DFT results

Ga₅As₂PS₃ in Pmm2
functional: DFT-r2SCAN
remark: signs depend on the cell's orientation
r51 (ionic): 0.14 pm/V
r23 (ionic): -0.44 pm/V
r13 (ionic): 0.35 pm/V
r42 (ionic): -0.45 pm/V
r33 (ionic): -0.01 pm/V